According to r2SCAN, monoclinic ZnCd5Te6 in C2/m has a density of 6.752 g/cm^3, an average nearest-neighbour interatomic distance of 2.831 angstrom, a lattice parameter along the a axis of 22.32 angstrom, a length of lattice vector b of 4.282 angstrom, a c of 7.620 angstrom and a conventional-cell β of 109.8 degrees. In the lab, SiC (trigonal) shows a density of 3217 kg/m³ (293 K). According to r2SCAN, monoclinic SiC in Cm has a density of 3.127 g/cm^3, an average nearest-neighbour interatomic distance of 1.806 angstrom, a lattice parameter along the a axis of 16.47 angstrom, a length of lattice vector b of 3.019 angstrom, a c of 4.435 angstrom and a conventional-cell β of 105.1 degrees. According to PBE, tetragonal GaSb2P3 in I-4m2 has a density of 4.337 g/cm^3, an average nearest-neighbour interatomic distance of 2.538 angstrom, a lattice parameter along the a axis of 3.890 angstrom, a c of 20.56 angstrom and a mean Sb-site bond distance (CN = 4) of 2.705 angstrom. According to PBEsol, tetragonal VGeO4 in I41md has a density of 5.408 g/cm^3, an average nearest-neighbour interatomic distance of 1.895 angstrom, a lattice parameter along the a axis of 6.262 angstrom, a c of 5.874 angstrom and a mean Ge-site bond distance (CN = 6) of 1.902 angstrom. According to PBEsol, K2NiF4-type NiPr2O4 has a density of 7.703 g/cm^3, an average nearest-neighbour interatomic distance of 2.134 angstrom, a lattice parameter along the a axis of 3.846 angstrom, a c of 11.79 angstrom and a mean Ni-site bond distance (CN = 4) of 1.923 angstrom. According to PBE, rhombohedral InGaO3 in R-3 has a density of 6.642 g/cm^3, an average nearest-neighbour interatomic distance of 2.013 angstrom, a lattice parameter along the a axis of 5.305 angstrom, a c of 14.31 angstrom and a mean In-site bond distance (CN = 6) of 2.220 angstrom. According to rVV10, trigonal MoHf3S8 in P-3m1 has a density of 5.684 g/cm^3, an average nearest-neighbour interatomic distance of 2.539 angstrom, a lattice parameter along the a axis of 3.586 angstrom, a c of 23.29 angstrom and a mean Mo-site bond distance (CN = 6) of 2.504 angstrom. As measured, ZnS (P63mc) has a density of 4.09 g/cm³ (wurtzite 2H, X-ray density) and a = 3.82, c = 6.25 Å (wurtzite). At the PBEsol level, 2H-ZnS (from an initial WZ structure) shows a density of 4.203 g/cm^3, an average nearest-neighbour interatomic distance of 2.320 angstrom, a lattice parameter along the a axis of 3.783 angstrom, a c of 6.211 angstrom and a shortest Zn–X distance (X any atom) of 2.320 angstrom.